According to DFT (PBEsol), B2 AlIr ((001)-plane biaxial strain: -1.5%, cell clamped out of plane) has an average nearest-neighbor distance of 2.563 Å, a shortest bond length from Ir to its first coordination sphere of 2.563 Å and a first-shell Ir bond distance (max.) of 2.563 Å.

According to DFT (PBEsol), antifluorite Rb₂S ((110)-plane biaxial strain: +2.4%, cell clamped out of plane) has an average nearest-neighbor distance of 3.354 Å, a shortest bond length from Rb to its first coordination sphere of 3.354 Å and a first-shell Rb bond distance (max.) of 3.392 Å.

According to DFT (PBEsol), LiAsF6 (space group R-3) (on the lattice of LiPF6) has an average nearest-neighbor distance of 1.784 Å and an average of the 6 shortest interatomic distances from the As site of 1.755 Å.

According to DFT (PBEsol), ordered Sn₀.₁₂₅Si₀.₈₇₅ (space group P4̄m2) (at the lattice parameters of GeSi₇) has an average nearest-neighbor distance of 2.343 Å and an average of the 4 shortest interatomic distances from the Sn site of 2.492 Å.

At the DFT (PBEsol) level, SnAg₂Cu (space group Fm3̄m) (at the lattice parameters of LiAg₂Sn) shows an average nearest-neighbor distance of 2.835 Å and an average of the 8 shortest interatomic distances from the Cu site of 2.835 Å.

At the DFT (PBEsol) level, PtO2 (space group P42/mnm) (on the lattice of SnO2) shows an average nearest-neighbor distance of 2.061 Å and an average of the 6 shortest interatomic distances from the Pt site of 2.068 Å.

At the DFT (r2SCAN) level, double perovskite InAgCs₂Br₆ (at the lattice parameters of Cs₂AgBiBr₆) shows an average nearest-neighbor distance of 3.012 Å and an average of the 6 shortest interatomic distances from the In site of 2.738 Å.

At the DFT (r2SCAN) level, Al₃Ag (space group P6₃/mmc) (at the lattice parameters of IrAl₃) shows an average nearest-neighbor distance of 2.501 Å and an average of the 11 shortest interatomic distances from the Ag site of 2.663 Å.

At the DFT (PBEsol) level, YNaSe₂ (space group R3̄m) (at the lattice parameters of NaYS₂) shows an average nearest-neighbor distance of 2.793 Å and an average of the 6 shortest interatomic distances from the Se site of 2.807 Å.

According to DFT (PBEsol), Co₃Ta (space group Pm3̄m) (at the lattice parameters of TaIr₃) has an average nearest-neighbor distance of 2.747 Å and an average of the 12 shortest interatomic distances from the Co site of 2.747 Å.

At the DFT (PBEsol) level, wurtzite MgSe (space group P6₃mc) ((0001)-plane biaxial strain: +2%, cell clamped out of plane) shows an average nearest-neighbor distance of 2.603 Å, a shortest bond length from Se to its first coordination sphere of 2.603 Å and a first-shell Se bond distance (max.) of 2.607 Å.

According to DFT (r2SCAN), CsO3Cl (space group R3m) (on the lattice of RbO3Cl) has an average nearest-neighbor distance of 1.810 Å and an average of the 9 shortest interatomic distances from the Cs site of 3.088 Å.

At the DFT (PBEsol) level, CuRu3 (space group P-6m2) (on the lattice of MoRu3) shows an average nearest-neighbor distance of 2.641 Å and an average of the 12 shortest interatomic distances from the Cu site of 2.723 Å.

According to DFT (PBEsol), breithauptite (NiSb) (space group P6₃/mmc) (+3% axial strain along [0001] at fixed cross-section) has an average nearest-neighbor distance of 2.611 Å, a shortest bond length from Sb to its first coordination sphere of 2.611 Å and a first-shell Sb bond distance (max.) of 2.611 Å.

At the DFT (PBEsol) level, alpha-GaLiO₂ (at the lattice parameters of LiRhO₂) shows an average nearest-neighbor distance of 2.077 Å and an average of the 6 shortest interatomic distances from the Ga site of 2.045 Å.

At the DFT (r2SCAN) level, zinc-blende Sn₀.₅Ge₀.₅ ((001)-plane biaxial strain: +1.6%, cell clamped out of plane) shows an average nearest-neighbor distance of 2.682 Å, a shortest bond length from Sn to its first coordination sphere of 2.682 Å and a first-shell Sn bond distance (max.) of 2.682 Å.

At the DFT (PBEsol) level, WNbC (space group Pmn2₁) (at the lattice parameters of VWC) shows an average nearest-neighbor distance of 2.054 Å and an average of the 3 shortest interatomic distances from the Nb site of 2.079 Å.

According to DFT (PBEsol), rock-salt SrS (space group Fm-3m) (+1.5% biaxial strain in the (001) plane, other dimensions held) has an average nearest-neighbor distance of 2.984 Å, a shortest bond length from Sr to its first coordination sphere of 2.984 Å and a first-shell Sr bond distance (max.) of 3.029 Å.

At the DFT (PBEsol) level, L21 AlPd₂Sc (at the lattice parameters of ScPd₂Ga) shows an average nearest-neighbor distance of 2.726 Å and an average of the 8 shortest interatomic distances from the Al site of 2.726 Å.

At the DFT (r2SCAN) level, fluorite CeO₂ ((001)-plane biaxial strain: +2.25%, cell clamped out of plane) shows an average nearest-neighbor distance of 2.389 Å, a shortest bond length from Ce to its first coordination sphere of 2.389 Å and a first-shell Ce bond distance (max.) of 2.389 Å.

At the DFT (PBEsol) level, AlGaInAs₃ (space group Imm2) (at the lattice parameters of InGaAlP₃) shows an average nearest-neighbor distance of 2.397 Å and an average of the 4 shortest interatomic distances from the As site of 2.424 Å.

According to DFT (PBEsol), cubic perovskite KMgF3 (space group Pm-3m) (on the lattice of RbMgF3) has an average nearest-neighbor distance of 2.200 Å and an average of the 12 shortest interatomic distances from the K site of 2.873 Å.

According to DFT (r2SCAN), NiSi₃P₄ (space group I4̄2m) ((001)-plane biaxial strain: +2%, cell clamped out of plane) has an average nearest-neighbor distance of 2.222 Å, a shortest bond length from Ni to its first coordination sphere of 2.175 Å and a first-shell Ni bond distance (max.) of 2.175 Å.

According to DFT (PBEsol), HfTi₂C₂N (space group I4mm) (at the lattice parameters of Ti₂VC₂N) has an average nearest-neighbor distance of 2.047 Å and an average of the 6 shortest interatomic distances from the Hf site of 2.122 Å.